CHGNet 0.3.0 (machine-learned potential) gives B2 MgLi (remark: without LO-TO splitting) an ω_max(Γ) of 247 cm⁻¹. DFT (PBEsol) predicts that Ti5NbC3N3 (Cm, #8) (-2.4% [100] uniaxial strain) has an average DOS within approximately ±0.4 eV of the Fermi level of 0.330 states/eV per atom, an energy relative to the unstrained structure of 8.392 meV/atom and an axial stress under uniaxial loading (tensile positive) of -11.05 GPa.